DFT results

SevenNet-0 (machine-learned potential) predicts that Zr4C3N (Pm-3m) has an energy relative to the composition-weighted average of ZrN and ZrC in their Fm3̄m forms of -39.53 meV/atom. B3LYP gives YTiAl2O6 (R3) (remark: doubtful) a computed largest energy gap near the Fermi level of 2.854 eV. PBE+D3(BJ) predicts that MoTe₈W₂Zr (Pm) has an average volume per atom of 25.0 A^3/atom. GGA-PBE gives MoOS₈W₂ (Cmmm) a DOS near EF (about ±0.4 eV) of 0.568 states/eV per atom. GFN1-xTB (tight binding) gives ordered Ga₀.₅Al₀.₅P (R3m) an elastic modulus C44 of 33.32 GPa. GGA-PBEsol gives a Sn dopant on an As site in AsCuO₆Sr₂ (Fm3̄m) (1 of 4 replaced) a DOS near EF (about ±0.4 eV) of 0.512 states/eV per atom. HSE06 hybrid DFT gives the (010) surface plane of arsenopyrite AsFeS (5.6 Å thin film) (remark: doubtful) a computed E_gap of 0.93 eV. As measured, bulk AsFeS (P21/c) has a band gap of 0.78 eV. PW91 gives a neutral Se-on-Sn antisite in a sheet of Se₄SnZr (supercell size: 36 atoms) an E_vac − EF of 5.97 eV.